Computed values

DFT-HSE06 predicts that an N vacancy plus O close to the interface between Si3N4 and a polar face of GaN (1.2 Å into amorphous Si3N4 from interface 1 (Ga face, (0001), of GaN)) (remark: one site in one model; not checked against measurements) has an E_bind of O (isolated-atom reference, positive = stable against loss of the atom), same charge +1 with and without the atom of 8.70 eV, an oxygen binding energy referenced to the free atom (Fermi energy at the GaN valence-band maximum, positive if favourable) of 6.99 eV, an O binding energy relative to the gas-phase atom (positive when bound, E_F midway between the VBM and CBM of GaN) of 8.70 eV and an E_bind(O) (isolated-atom reference, exothermic positive, E_F = E_CBM of GaN) of 7.89 eV.